First-principles data

With DFT (r2SCAN), we obtain for an O atom (bonded to 1 In and 3 Zn; 2.79 Å from the defect) at an O vacancy (charge +2; the missing O was bonded to 1 In and 3 Zn; nearest metals Zn at 1.6 Å, Zn at 2.2 Å, Zn at 2.2 Å, In at 3.2 Å and In at 3.3 Å) in amorphous indium-zinc oxide (1:2 In:Zn) (remark: not checked against measurements; a learned potential made the glass; includes a lasting rearrangement of the glass; without the cell's charged background, about 0.2 eV higher per unit of positive charge; with the core hole its sign may differ) an O 1s binding energy shift without final-state effects, relative to the O average in the defect-free film of 0.34 eV and an O 1s BE shift (initial state only, same atom, defective minus pristine) of 0.39 eV. With DFT (r2SCAN), we obtain for an O atom (bonded to 2 In and 2 Ga; 4.00 Å from the defect) at an O vacancy with one H 6.8 Å away (charge +1; as H on metal; the missing O was bonded to 2 In, 1 Ga and 1 Zn; the metals nearest to the vacant site are Zn at 1.9 Å, In at 1.9 Å, Ga at 2.3 Å, In at 2.5 Å and In at 3.4 Å) in amorphous In-Ga-Zn-O (In:Ga:Zn = 3:2:1) (remark: not checked against measurements; a learned potential made the glass; includes a lasting rearrangement of the glass; without the cell's charged background, about 0.2 eV higher per unit of positive charge; with the core hole its sign may differ) an O 1s binding energy shift without final-state effects, relative to the O average in the defect-free film of 0.82 eV and an O 1s BE shift (initial state only, same atom, defective minus pristine) of 0.31 eV. With DFT (r2SCAN), we obtain for an O vacancy holding one H (charge +1) in amorphous indium-zinc oxide (1:3 In:Zn) (remark: not checked against measurements; a learned potential made the glass; without the cell's charged background, about 0.2 eV higher per unit of positive charge; with the core hole its sign may differ; some sites aren't minima in HSE06; some sites include a lasting rearrangement of the glass) a defect-induced change in the average initial-state 1s binding energy of the same oxygen atoms within 4 Å of the defect (mean across 21 sites) of 0.11 eV, an initial-state O 1s BE shift (avg. over O within 4 Å of the defect vs. same atoms without it, min. of 21 sites) of 0.03 eV and an initial-state chemical shift of the O 1s binding energy (average for neighbouring O atoms up to 4 Å from the defect, relative to their own defect-free values, upper end of the range over 21 sites) of 0.21 eV. With DFT (r2SCAN), we obtain for an O atom (bonded to 1 Ga and 2 Zn; 2.99 Å from the defect) at two interstitial H from a split H2 (charge 0; as one H on metal and a hydroxyl; the metals nearest to either H are Zn at 1.7 Å, Zn at 1.7 Å, Zn at 2.3 Å, Ga at 2.4 Å and Ga at 2.6 Å) in amorphous InGaZnO4 of low density (5.53 g/cm³) (remark: not checked against measurements; a learned potential made the glass; with the core hole its sign may differ) an O 1s binding energy shift without final-state effects, relative to the O average in the defect-free film of -0.67 eV and an O 1s BE shift (initial state only, same atom, defective minus pristine) of -0.53 eV. Calculations on an O atom (bonded to 1 In and 2 Ga; 2.57 Å from the defect) at an O vacancy holding one H (charge -1; as H on metal; the missing O was bonded to 3 In and 1 Ga; nearest metals In at 1.6 Å, Ga at 1.7 Å, In at 2.4 Å, In at 2.4 Å and Ga at 3.6 Å) in amorphous indium-gallium oxide (1:1 In:Ga) with DFT (r2SCAN) (remark: not checked against measurements; a learned potential made the glass; metals trap two of the electrons, and in HSE06 such forms are almost never as stable as charge +1; without the cell's charged background, about 0.2 eV higher per unit of positive charge; with the core hole its sign may differ) yield an O 1s binding energy shift without final-state effects, relative to the O average in the defect-free film of 0.24 eV and an O 1s BE shift (initial state only, same atom, defective minus pristine) of -0.16 eV. Calculations on an O atom (bonded to 1 Ga and 2 Zn; 3.90 Å from the defect) at interstitial H (charge +1; as a hydroxyl; nearest metals Ga at 2.4 Å, Ga at 2.5 Å, Ga at 2.6 Å, Zn at 2.9 Å and Zn at 3.1 Å) in amorphous gallium-zinc oxide (1:1 Ga:Zn) with DFT (r2SCAN) (remark: not checked against measurements; a learned potential made the glass; includes a lasting rearrangement of the glass; without the cell's charged background, about 0.2 eV higher per unit of positive charge; with the core hole its sign may differ) yield an O 1s binding energy shift without final-state effects, relative to the O average in the defect-free film of -0.61 eV and an O 1s BE shift (initial state only, same atom, defective minus pristine) of -0.07 eV. With DFT (r2SCAN), we obtain for an O atom (bonded to 3 Ga; 2.69 Å from the defect) at an O vacancy (charge +2; the missing O was bonded to 3 Ga; nearest metals Ga at 2.1 Å, Ga at 2.1 Å, Ga at 2.6 Å, Ga at 2.8 Å and Zn at 2.9 Å) in amorphous Ga-Zn oxide (Ga:Zn = 2:1) (remark: not checked against measurements; a learned potential made the glass; without the cell's charged background, about 0.2 eV higher per unit of positive charge; with the core hole its sign may differ) an O 1s binding energy shift without final-state effects, relative to the O average in the defect-free film of 0.77 eV and an O 1s BE shift (initial state only, same atom, defective minus pristine) of 0.34 eV. Calculations on an O atom (of a hydroxyl; neighbours Zn at 2.05 Å (which has 4 O), In at 2.16 Å (4 O); H at 0.968 Å; 0.97 Å from the defect) at interstitial H (charge -1; as a hydroxyl; nearest metals Zn at 2.4 Å, Zn at 2.5 Å, In at 2.6 Å, Ga at 2.9 Å and Ga at 3.3 Å) in amorphous In-Ga-Zn-O (In:Ga:Zn = 2:3:1) with DFT (r2SCAN) (remark: not checked against measurements; a learned potential made the glass; metals trap two of the electrons, and in HSE06 such forms are almost never as stable as charge +1; includes a lasting rearrangement of the glass; without the cell's charged background, about 0.2 eV higher per unit of positive charge; with the core hole its sign may differ) yield an O 1s binding energy shift without final-state effects, relative to the O average in the defect-free film of -0.09 eV and an O 1s BE shift (initial state only, same atom, defective minus pristine) of 0.92 eV. Calculations on an O atom (bonded to 4 Zn; 3.28 Å from the defect) at an O vacancy holding one H (charge +1; as H on metal; the missing O was bonded to 1 In and 3 Zn; nearest metals Zn at 2.0 Å, Zn at 2.2 Å, In at 2.6 Å, Zn at 2.7 Å and Zn at 3.2 Å) in amorphous indium-zinc oxide (1:5 In:Zn) with DFT (r2SCAN) (remark: not checked against measurements; a learned potential made the glass; without the cell's charged background, about 0.2 eV higher per unit of positive charge; with the core hole its sign may differ) yield an O 1s binding energy shift without final-state effects, relative to the O average in the defect-free film of -0.57 eV and an O 1s BE shift (initial state only, same atom, defective minus pristine) of 0.06 eV. With DFT (r2SCAN), we obtain for an O atom (bonded to 3 In and 1 Ga; 2.55 Å from the defect) at interstitial H (charge +1; as a hydroxyl; nearest metals In at 2.5 Å, In at 2.5 Å, In at 2.8 Å, In at 3.0 Å and In at 3.1 Å) in amorphous indium-gallium oxide (2:1 In:Ga) (remark: not checked against measurements; a learned potential made the glass; without the cell's charged background, about 0.2 eV higher per unit of positive charge; with the core hole its sign may differ) an O 1s binding energy shift without final-state effects, relative to the O average in the defect-free film of -0.02 eV and an O 1s BE shift (initial state only, same atom, defective minus pristine) of -0.05 eV. With DFT (r2SCAN), we obtain for an O atom (bonded to 1 In, 1 Ga and 1 Zn; 3.01 Å from the defect) at interstitial H (charge -1; as H on metal; nearest metals Zn at 1.7 Å, In at 1.8 Å, Ga at 2.8 Å, Ga at 2.9 Å and Ga at 3.4 Å) in amorphous In-Ga-Zn oxide (In:Ga:Zn = 1:4:1) (remark: not checked against measurements; a learned potential made the glass; usually not the lowest form at this charge; without the cell's charged background, about 0.2 eV higher per unit of positive charge; with the core hole its sign may differ) an O 1s binding energy shift without final-state effects, relative to the O average in the defect-free film of -0.28 eV and an O 1s BE shift (initial state only, same atom, defective minus pristine) of -0.06 eV. With DFT (r2SCAN), we obtain for an O atom (bonded to 1 In and 2 Ga; 3.13 Å from the defect) at an O vacancy (charge +2; the missing O was bonded to 2 In and 1 Ga; nearest metals Ga at 2.1 Å, In at 2.2 Å, In at 2.4 Å, Ga at 2.9 Å and Ga at 3.4 Å) in amorphous indium-gallium oxide (1:2 In:Ga) (remark: not checked against measurements; a learned potential made the glass; without the cell's charged background, about 0.2 eV higher per unit of positive charge; with the core hole its sign may differ) an O 1s binding energy shift without final-state effects, relative to the O average in the defect-free film of -0.12 eV and an O 1s BE shift (initial state only, same atom, defective minus pristine) of 0.06 eV. With DFT (r2SCAN), we obtain for an O atom (bonded to 3 In and 1 Zn; 2.71 Å from the defect) at an O vacancy with one H 2.9 Å away (charge -1; as H on metal; the missing O was bonded to 3 In and 1 Zn; the metals nearest to the vacant site are In at 1.9 Å, In at 2.1 Å, Zn at 2.2 Å, In at 2.2 Å and In at 3.6 Å) in amorphous In-Ga-Zn oxide (In:Ga:Zn = 4:1:1) (remark: not checked against measurements; a learned potential made the glass; it may ionize in a larger cell; metals trap two of the electrons, and in HSE06 such forms are almost never as stable as charge +1; without the cell's charged background, about 0.2 eV higher per unit of positive charge; with the core hole its sign may differ) an O 1s binding energy shift without final-state effects, relative to the O average in the defect-free film of 0.16 eV and an O 1s BE shift (initial state only, same atom, defective minus pristine) of -0.02 eV. With DFT (r2SCAN), we obtain for an O atom (neighbours Ga at 1.84 Å (which has 4 O), Ga at 1.89 Å (4 O), Ga at 1.92 Å (4 O); 2.33 Å from the defect) at an O vacancy (charge +2; the missing O was bonded to 3 Ga; nearest metals Ga at 1.9 Å, Ga at 2.2 Å, Ga at 2.3 Å, Ga at 3.0 Å and Ga at 3.5 Å) in amorphous gallium-zinc oxide (5:1 Ga:Zn) (remark: not checked against measurements; a learned potential made the glass; without the cell's charged background, about 0.2 eV higher per unit of positive charge; with the core hole its sign may differ) an O 1s binding energy shift without final-state effects, relative to the O average in the defect-free film of 0.75 eV and an O 1s BE shift (initial state only, same atom, defective minus pristine) of 1.05 eV. Calculations on an O atom (bonded to 1 In and 3 Zn; 3.49 Å from the defect) at interstitial H (charge +1; as a hydroxyl; nearest metals In at 2.5 Å, Zn at 2.6 Å, In at 2.6 Å, Zn at 2.7 Å and Zn at 2.8 Å) in amorphous In-Ga-Zn-O (In:Ga:Zn = 2:1:3) with DFT (r2SCAN) (remark: not checked against measurements; a learned potential made the glass; without the cell's charged background, about 0.2 eV higher per unit of positive charge; with the core hole its sign may differ) yield an O 1s binding energy shift without final-state effects, relative to the O average in the defect-free film of 0.10 eV and an O 1s BE shift (initial state only, same atom, defective minus pristine) of 0.04 eV. Calculations on an O atom (bonded to 2 In and 1 Ga; 2.99 Å from the defect) at an O vacancy holding one H (charge +1; as H on metal; the missing O was bonded to 3 In; nearest metals In at 2.0 Å, In at 2.1 Å, In at 2.3 Å, Zn at 2.8 Å and Ga at 3.3 Å) in amorphous In-Ga-Zn-O (In:Ga:Zn = 3:1:1) with DFT (r2SCAN) (remark: not checked against measurements; a learned potential made the glass; includes a lasting rearrangement of the glass; without the cell's charged background, about 0.2 eV higher per unit of positive charge; with the core hole its sign may differ) yield an O 1s binding energy shift without final-state effects, relative to the O average in the defect-free film of 0.03 eV and an O 1s BE shift (initial state only, same atom, defective minus pristine) of 0.30 eV.